Computed values

1. Ba2PdCu (P21/m): r2SCAN meta-GGA wavelength of the dip in R(λ) 510 nm, reflectance at the dip 40 %
2. La2PdAl4Ge2 (I4/mmm): r2SCAN meta-GGA wavelength of the dip in R(λ) 570 nm, reflectance at the dip 42 %
3. CuMn2S4 (Fd-3m): r2SCAN meta-GGA wavelength of the dip in R(λ) 520 nm, reflectance at the dip 30 %
4. SrCaGa4 (Immm): r2SCAN meta-GGA wavelength of the dip in R(λ) 480 nm, reflectance at the dip 30 %
5. CaYNi2 (R3m): r2SCAN+rVV10 wavelength of the dip in R(λ) 540 nm, reflectance at the dip 46 %
6. Co2CrIn Heusler alloy: r2SCAN meta-GGA wavelength of the dip in R(λ) 460 nm, reflectance at the dip 47 %
7. MgNbNi4 (F-43m): r2SCAN meta-GGA wavelength of the dip in R(λ) 630 nm, reflectance at the dip 53 %
8. Li2Fe3PtO8 (R-3m): r2SCAN+U wavelength of the dip in R(λ) 510 nm, reflectance at the dip 15 %
9. Sc3ZrTi2N6 (C2/m): r2SCAN meta-GGA wavelength of the dip in R(λ) 570 nm, reflectance at the dip 13 %
10. Hf3Ti (Pmm2): r2SCAN meta-GGA wavelength of the dip in R(λ) 690 nm, reflectance at the dip 55 %
11. Ti5Ni3 (I4/mcm): r2SCAN meta-GGA wavelength of the dip in R(λ) 430 nm, reflectance at the dip 53 %
12. BaCaSi (P-62m): r2SCAN meta-GGA wavelength of the dip in R(λ) 480 nm, reflectance at the dip 40 %